strontium metaphosphate (SrP2O6) (P-31m)
functional: SCAN+rVV10
formation energy: -2.65 eV per atom
observed: SrP2O6 (phase not stated): formation enthalpy = -587.5 kcal/mol (derived from vapour pressure data, Knudsen effusion)

Ti2Nb2N3 (C2/m)
functional: r²SCAN
formation energy: -1.46 eV per atom

PbCd3Zn2Se6 (Cm)
functional: r²SCAN
formation energy: -0.71 eV per atom

Hf5S (C2/m)
functional: r²SCAN
formation energy: -0.30 eV per atom

BaCuSi (P63/mmc)
functional: r2SCAN+SOC
formation energy: -0.31 eV per atom

Cu2GaAl2 (P-3m1)
functional: optB88-vdW
formation energy: -0.11 eV per atom

MnCo3Ni (Cm)
functional: MACE-MPA-0 (machine-learned potential)
formation energy: 0.02 eV per atom

NaRhSe2 (P-3m1)
functional: DFT-LDA
remark: doubtful: it includes the strain energy of another functional's geometry
formation energy: -0.71 eV per atom

stannite Cu2ZnSiTe4
functional: PET-OMAD-S (machine-learned potential)
formation energy: -0.13 eV per atom

SbScS2Te (Cm)
functional: SevenNet-l3i5+D3(BJ) (machine-learned potential)
formation energy: -1.03 eV per atom

SrCu2Al (R-3m)
functional: vdW-DF2
formation energy: -0.38 eV per atom

TaW5Mo2 (I4/mmm)
functional: GGA-PBEsol
formation energy: -0.05 eV per atom

Hg4Te3Se (P-43m)
functional: PBEsol+D3(BJ)
formation energy: -0.07 eV per atom

CuAgCdSnS2Se2 (P1)
functional: HSE
formation energy: -0.47 eV per atom

Li2HgSnSSe3 (Cm)
functional: GGA-PBEsol
formation energy: -0.69 eV per atom

ordered LiSn0.5Ge0.5Br3 (R3)
functional: WC
remark: doubtful: it includes the strain energy of another functional's geometry
formation energy: -1.12 eV per atom